{"formula": "(100) cubic Ga3AlP4 surface", "sg": "P-43m, cubic", "xc": "DFT (r2SCAN)", "E_surf [J m⁻²]": 1.24}
{"formula": "(211) tetragonal SnGe20Si11 surface", "sg": "I-42m, tetragonal", "xc": "DFT (r2SCAN)", "remark": "may be polar", "E_surf [J m⁻²]": 1.25}
{"formula": "(13-41) rhombohedral Ti4Ru3 surface", "sg": "R-3, rhombohedral", "xc": "DFT (r2SCAN)", "E_surf [J m⁻²]": 2.78}
{"formula": "Zn3Ti2GeN6", "sg": "Cm", "case": "(001) surface", "xc": "DFT (r2SCAN)", "remark": "may be polar", "E_surf [J m⁻²]": 1.81}